DFT results

With r2SCAN+rVV10, we obtain for KIn2PTe2 in P-4m2 (temperature: 300) a lattice thermal conductivity κ$_L$ in the c direction at 300 K from the phonon BTE with the r2SCAN functional of 1.08 W/m·K. With r2SCAN, we obtain for MgPdF6 in R-3 (temperature: 300) a lattice thermal conductivity κ$_L$ in the c direction at 300 K from the phonon BTE with the r2SCAN functional of 13.00 W/m·K. Calculations on Al$_4$Si$_4$C$_7$ in R$\bar{3}$m (temperature: 300) with r2SCAN yield a lattice thermal conductivity κ$_L$ in the c direction at 300 K from the phonon BTE with the r2SCAN functional of 44.17 W/m·K. Calculations on LiAlW2Si3N8 in Cm (temperature: 300) with r2SCAN yield a lattice thermal conductivity κ$_L$ in the c direction at 300 K from the phonon BTE with the r2SCAN functional of 137.14 W/m·K. Calculations on HfO$_2$ in Pbca (temperature: 300) with r2SCAN yield a lattice thermal conductivity κ$_L$ in the c direction at 300 K from the phonon BTE with the r2SCAN functional of 10.80 W/m·K. Experiment gives HfO2 (monoclinic, P21/c) a thermal conductivity of 1.14 W/(m K). With r2SCAN, we obtain for Ca$_2$WRe$_2$O$_{12}$ in C2/c (temperature: 300) a lattice thermal conductivity κ$_L$ in the c direction at 300 K from the phonon BTE with the r2SCAN functional of 1.28 W/m·K. Calculations on ZnAlAsSe in R3m (temperature: 300) with r2SCAN+rVV10 yield a lattice thermal conductivity κ$_L$ in the c direction at 300 K from the phonon BTE with the r2SCAN functional of 17.13 W/m·K and a κ$_L$ enhancement of the isotopically pure crystal over natural abundance at 300 K in r2SCAN with van der Waals interactions of 4.7 %. Calculations on YCuZnAs2 in P3m1 (temperature: 300) with r2SCAN yield a lattice thermal conductivity κ$_L$ in the c direction at 300 K from the phonon BTE with the r2SCAN functional of 1.55 W/m·K. With r2SCAN, we obtain for CdAlGe$_3$Si$_3$AsS in R3m (temperature: 300) a lattice thermal conductivity κ$_L$ in the c direction at 300 K from the phonon BTE with the r2SCAN functional of 6.07 W/m·K and a r2SCAN isotope effect P = (κ$_{pure}$ − κ$_{nat}$)/κ$_{nat}$ on the lattice thermal conductivity at 300 K of 14.4 %. With r2SCAN, we obtain for half-Heusler ZrRuTe (temperature: 300) a lattice thermal conductivity κ$_L$ in the c direction at 300 K from the phonon BTE with the r2SCAN functional of 18.35 W/m·K. With r2SCAN, we obtain for La$_2$Si$_2$As$_2$P$_3$H in P2$_1$ (temperature: 300) a lattice thermal conductivity κ$_L$ in the c direction at 300 K from the phonon BTE with the r2SCAN functional of 2.33 W/m·K. With r2SCAN, we obtain for Cs2TlCdGaSe4 in P212121 (temperature: 300) a lattice thermal conductivity κ$_L$ in the c direction at 300 K from the phonon BTE with the r2SCAN functional of 0.18 W/m·K. With r2SCAN+rVV10, we obtain for YGeTe$_3$ in Cmc2$_1$ (temperature: 300) a lattice thermal conductivity κ$_L$ in the c direction at 300 K from the phonon BTE with the r2SCAN functional of 0.95 W/m·K. Calculations on Al$_4$GeO$_8$ in P$\bar{4}$m2 (temperature: 300) with r2SCAN yield a lattice thermal conductivity κ$_L$ in the c direction at 300 K from the phonon BTE with the r2SCAN functional of 31.34 W/m·K. Calculations on CsNb3O8 in P21/m (temperature: 300) with r2SCAN yield a lattice thermal conductivity κ$_L$ in the c direction at 300 K from the phonon BTE with the r2SCAN functional of 1.85 W/m·K. With r2SCAN+rVV10, we obtain for KAlO$_2$ in Pna2$_1$ (temperature: 300) a lattice thermal conductivity κ$_L$ in the c direction at 300 K from the phonon BTE with the r2SCAN functional of 2.07 W/m·K.